Calculated properties

Task: estimate the LAK + Landauer transport result for the S-decorated Σ9 [1-10] (221) symmetrical tilt GB in CsCl-type NiAl (S on Ni sites) (1.35 solute atoms per nm²) (remark: the same calculation in r2SCAN missed its lab check on pure metals' clean boundaries; a lower structure may exist; may not be converged).
Answer: Δγ_GB (specific resistance change from the clean GB) 0.1 fΩ m², areal resistance 1.28 fΩ m², mean electron reflection probability 57.5 % and areal Landauer conductance 0.4497 ×10¹⁵ S/m²

Q: What does PBEsol + Landauer transport give for the hcp Ru (21-31) twin grain boundary with N solute atoms (interstitial, 1.07 solute atoms per nm²) (remark: the same calculation in r2SCAN missed its lab check on pure metals' clean boundaries; may not be converged)?
A: The Δγ_GB (specific resistance change from the clean GB) is 0.041 fΩ m², the areal resistance is 0.808 fΩ m², the mean electron reflection probability is 55.0 % and the areal Landauer conductance is 0.6801 ×10¹⁵ S/m².

Task: estimate the r2SCAN + Landauer transport result for S on the Ru site at the Σ3 (111)[1-10] symmetric tilt grain boundary of CsCl-type RuAl (6.49 solute atoms per nm²) (remark: this method missed its lab check on pure metals' clean boundaries; the solute changed the boundary's structure; the functionals differ widely on the added resistance; may not be converged).
Answer: Δγ_GB (specific resistance change from the clean GB) -0.050 fΩ m², areal resistance 1.46 fΩ m², mean electron reflection probability 66.9 % and areal Landauer conductance 0.4590 ×10¹⁵ S/m²

Q: What does r2SCAN + Landauer transport give for N at the Σ3(111)[1-10] coherent twin boundary in fcc Rh (interstitial, 1.33 solute atoms per nm²) (remark: this method missed its lab check on pure metals' clean boundaries; the solute hardly binds there; the solute's site lies off the boundary plane; may not be converged)?
A: The Δγ_GB (specific resistance change from the clean GB) is 0.0431 fΩ m², the areal resistance is 0.117 fΩ m², the mean electron reflection probability is 20.5 % and the areal Landauer conductance is 1.759 ×10¹⁵ S/m².

Task: estimate the r2SCAN + Landauer transport result for interstitial C at the asymmetric 35.4° grain boundary (1 -4 1)/(-11 -4 5) (Σ27) in fcc Cu (site ranked 10 of 65 from the most stable by a learned potential, 1.23 solute atoms per nm²) (remark: this method missed its lab check on pure metals' clean boundaries).
Answer: Δγ_GB (specific resistance change from the clean GB) 0.142 fΩ m², areal resistance 0.309 fΩ m², mean electron reflection probability 25.9 % and areal Landauer conductance 0.8382 ×10¹⁵ S/m²

Q: What does r2SCAN + Landauer transport give for copper on the Al sublattice at the Σ5 (310)[001] symmetric tilt grain boundary in L1₂-ordered Al₃Sc (0.95 solute atoms per nm²) (remark: this method missed its lab check on pure metals' clean boundaries; may not be converged)?
A: The Δγ_GB (specific resistance change from the clean GB) is 0.030 fΩ m², the areal resistance is 1.82 fΩ m², the mean electron reflection probability is 51.3 % and the areal Landauer conductance is 0.2817 ×10¹⁵ S/m².

Task: estimate the r2SCAN + Landauer transport result for N at the asymmetric 52.2° grain boundary (3 -4 0)/(2 -11 10) (Σ75) in bcc Mo (lowest arrangement found, 1.34 solute atoms per nm²) (remark: this method missed its lab check on pure metals' clean boundaries).
Answer: Δγ_GB (specific resistance change from the clean GB) 0.062 fΩ m², areal resistance 1.01 fΩ m², electron reflection coefficient R (mean), (3 -4 0) side incidence 54.6 %, electron reflection coefficient R (mean), (2 -11 10) side incidence 53.9 % and areal Landauer conductance 0.5389 ×10¹⁵ S/m²

Q: What does PBEsol+SOC + Landauer transport give for B solutes at the symmetric Σ3 (111)[1-10] tilt boundary in bcc W (interstitial, 1.44 solute atoms per nm²) (remark: the same calculation in r2SCAN missed its lab check on pure metals' clean boundaries; may not be converged)?
A: The Δγ_GB (specific resistance change from the clean GB) is -0.070 fΩ m², the areal resistance is 1.37 fΩ m², the mean electron reflection probability is 52.1 % and the areal Landauer conductance is 0.3791 ×10¹⁵ S/m².